Calculated properties

Within r2SCAN+rVV10, the reaction P(SiH3)3(g) + Cl* → P(SiH3)2* + SiH3Cl(g) (exchange with a surface group; the two bonds swap partners) at a surface Si atom on Si(111) covered with adsorbed chlorine (1.15 nm² cell) (remark: its k-points omit Γ, so the gap may be too wide) is found to have a slab ε_LUMO referenced to the vacuum level (after the step, any evolved gas removed) of -4.57 eV.